DFT results

| Crystal | Symmetry | Case | Theory | Result | lab value |
|---|---|---|---|---|---|
| Na2LiNbO4 | Pc | - | r2SCAN meta-GGA | density 3.12 g/cm³; energy above competing phases 43 meV/atom; cohesive energy 5.15 eV/atom | - |
| monoclinic Cu₂ScSnSe₄ | Pm, No. 6 | no spin | r2SCAN meta-GGA | formation energy -0.77 eV per atom | - |
| RbLiZn3S4 | I-4m2 | - | HSEsol | calculated least direct gap 1.60 eV; density 3.19 g/cm³; energy above competing phases 316 meV/atom | - |
| triclinic K₈Cu₃O₈ | P1̄, No. 2 | - | r2SCAN meta-GGA | density 3.30 g/cm³; energy above competing phases 21 meV/atom; cohesive energy 3.35 eV/atom | - |
| monoclinic WNi₂Os₃ | Pm, No. 6 | - | DFT (PBE) | formation energy -0.04 eV per atom | - |
| WC-type ZrTe | - | - | r2SCAN meta-GGA | bulk modulus 100 GPa | - |
| trigonal KLi₂CrF₆ | P3̄1m, No. 162 | - | r2SCAN+U | formation energy -3.12 eV per atom | - |
| monoclinic Hg₃SnF₆ | C2/m, No. 12 | - | r2SCAN meta-GGA | volume 17.8 Å³ per atom | - |
| NaCu4S4 | R-3m | - | r2SCAN meta-GGA | formation energy -0.47 eV per atom | - |
| orthorhombic SrCa(SO₄)₂ | Amm2, No. 38 | gap: HSE06 | the Bethe-Salpeter equation (on r2SCAN's bands) | binding energy of the lowest singlet exciton by the Bethe-Salpeter equation 1.388 eV; height of the first bright exciton above the lowest singlet 100 meV; total oscillator strength of the first bright exciton 0.33 per nm³; best-polarised oscillator strength of the first bright exciton 1.0 per nm³; height of the lowest singlet exciton above the lowest triplet 401.3 meV | - |
| tetragonal RbAuO | I4/mmm, No. 139 | - | HSE06 hybrid DFT | calculated least direct gap 2.75 eV; density 6.68 g/cm³; energy above competing phases -86 meV/atom | - |
| tetragonal Hf₅Ni₈Ir₂Pt₅ | P4/mmm, No. 123 | - | r2SCAN meta-GGA | shear modulus 111 GPa; Young's modulus 286 GPa | - |
| Gd2ZnSb4 | P-4m2 | - | r2SCAN+rVV10 | largest atomic moment 7.09 μB; magnetisation 0.00 T; size of the spin polarisation at Fermi level 0.0 %; lead of parallel spins over the best other order -6 meV per magnetic atom | - |
| PdSeS | Pc | - | r2SCAN+rVV10 | formation energy -0.32 eV per atom | - |
| CoCdH3 | Pm-3m | - | r2SCAN meta-GGA | calculated band gap 0.99 eV | - |
| monoclinic Sc₂ThS₄ | P2/m, No. 10 | - | r2SCAN meta-GGA | net magnetic moment 0.00 μB per atom | - |
| rhombohedral HgHfO₃ | R3̄c, No. 167 | compare: mixture | DFT-LDA | calculated band gap in LDA 1.54 eV | - |
| α-PbO2-type GeO₂ | Pbcn, No. 60 | - | HSE06 hybrid DFT | calculated least direct gap 3.98 eV | GeO2 (rutile, P42/mnm): band gap 4.68 eV |
| orthorhombic ZrCoH₃ | Cmcm, No. 63 | - | r2SCAN+rVV10 | net magnetic moment 0.00 μB per atom | - |
| TlAuBr3 | C2/m | - | r2SCAN+rVV10 | volume 31.2 Å³ per atom | - |
| rhombohedral CaLuAgTe₃ | R3m, No. 160 | - | HSE06 hybrid DFT | calculated least direct gap 2.53 eV | - |
| monoclinic Pb₂(BF₄)F₃ | Cc, No. 9 | - | DFT (PBE) | density 4.64 g/cm³; energy above competing phases 14 meV/atom; cohesive energy 4.58 eV/atom | - |
| tetragonal Zr₄Fe₄Si₇ | I4/mmm, No. 139 | - | r2SCAN meta-GGA | density 6.07 g/cm³; states at Fermi level 0.45 per eV per atom | - |
| orthorhombic SrZnAs₂ | Imm2, No. 44 | - | r2SCAN meta-GGA | formation energy -0.83 eV per atom | - |